Computed values

amorphous HfO2 with 6.7 OH per nm², reaction CoCp(CO)2 → Co(C5H5)(CO)* + CO (CoCp(CO)2 = dicarbonyl(cyclopentadienyl)cobalt), 1.19 nm² cell, gas at 10 Pa; transition-state theory on HSE06-D3(BJ)//r²SCAN+rVV10 (remark: not checked against measurements; one patch of a glass that a learned potential made; other bonds change too); E_a for desorption of the gaseous product (Arrhenius, 250 °C) 0.18 eV; log10 of the rate coefficient for desorption of the gaseous product in s⁻¹ at 250 °C 12.9
native cobalt oxide, modelled as wurtzite CoO(0001) with 5.7 bridging OH/nm², reaction Ru(tmm)(CO)3 → Ru(tmm)(CO)2* + CO (Ru(tmm)(CO)3 = tricarbonyl(trimethylenemethane)ruthenium) at a full inhibitor layer of 3-hexyne (bound by hexyne + H* → C6H11*; 2.8 per nm²), less one molecule per cell,, 1.40 nm² supercell, gas pressure 10 Pa; transition-state theory on optB88-vdW//r²SCAN+rVV10 (remark: not checked against measurements; an unconfirmed saddle; this method nearly closes the oxide's gap; with estimated vibrations); E_a(from adsorbed state, 250 °C) in the Arrhenius rate law 1.47 eV; log10 of the rate constant from the adsorbed state in s⁻¹ at 250 °C -1.1; lg(k_rev/s⁻¹), T = 250 °C 8.9; lg of the reactive collision probability at the surface at 250 °C -12.0
clean (111) surface of copper, reaction Mo(PhEt)2 → MoC8H10* + C8H10* (Mo(PhEt)2 = bis(ethylbenzene)molybdenum), slab cell with a surface area of 1.48 nm²; r²SCAN+rVV10 (remark: not checked against measurements; a structure isn't fully relaxed); reaction energy before product desorption, relative to the separated reactants, with the surface annealed -1.63 eV
clean (110) surface of molybdenum, reaction [C12H28NSi]* + MoCl5 → Cl* + [C12H28NSi]MoCl4* at a full inhibitor layer of (dimethylamino)dimethyl(octyl)silane (bound by SiMe2(nOct)(NMe2) → SiC12H28N* + ½ H2; 2.6 per nm²), slab cell with a surface area of 1.54 nm²; rev-vdW-DF2//r²SCAN+rVV10 (remark: not checked against measurements); reaction energy from the separated reactants to the adsorbed products -1.21 eV
hydroxylated monoclinic ZrO2(-111), with 4.5 bridging OH per nm², carrying the product of O-H* + Mo(NMe2)4 → O-Mo(NMe2)3* + HNMe2, reaction Mo(NMe2)3* + H2 → MoH(NMe2)2* + HNMe2 (with further changes of bonds), slab cell with a surface area of 1.33 nm²; optB88-vdW//r²SCAN+rVV10 (remark: not checked against measurements; a structure isn't fully relaxed; the precursor's own reaction is doubtful); reaction energy from the separated reactants to the adsorbed products 0.25 eV
amorphous Si3N4, surface groups: 4.3 NH2/nm² + 4.3 NH/nm², Mo(C6H6)2 adsorbed on a full inhibitor layer of acetylacetone (enol) (bound by Hacac + NH2* → C5H7O2* + NH3; 3.4 per nm²), 1.16 nm² supercell, gas pressure 10 Pa; transition-state theory on HSE06-D3(BJ)//r²SCAN+rVV10 (remark: not checked against measurements; a structure isn't fully relaxed; one patch of a glass that a learned potential made; the slab has a lower form; with estimated vibrations); log₁₀ of the equilibrium fractional surface coverage of the undissociated molecule at 250 °C, reactions excluded -7.3
amorphous SiO2 with 4.1 OH per nm², reaction O-H* + Ru(acac)3 → O-Ru(acac)2* + Hacac (Ru(acac)3 = tris(acetylacetonato)ruthenium) at a full inhibitor layer of bis(dimethylamino)dimethylsilane (bound by SiMe2(NMe2)2 + H* → SiC4H12N* + C2H7N; 2.1 per nm²), less one molecule per cell,, 1.45 nm² cell, gas at 10 Pa; transition-state theory on r²SCAN+rVV10 (remark: not checked against measurements; one patch of a glass that a learned potential made; the reference layer relaxed to a lower form; the slab has a lower form; with estimated vibrations); log10 of the rate coefficient for desorption of the gaseous product in s⁻¹ at 250 °C 8.4; lg of the reactive collision probability at the surface at 250 °C -10.7
distorted cubic TaN(100), bare, reaction [C2H3O2]* + HfCl4 → Cl* + [C2H3O2]HfCl3* at a full inhibitor layer of acetic acid (bound by AcOH → C2H3O2* + ½ H2; 5.2 per nm²), 1.54 nm² supercell, gas pressure 10 Pa; transition-state theory on r²SCAN+rVV10 (remark: not checked against measurements; in the adsorbed product the ligand only bridges to the surface; the ideal slab's distortion is peculiar to this cell; with estimated vibrations); lg(k_rev/s⁻¹), T = 250 °C -1.6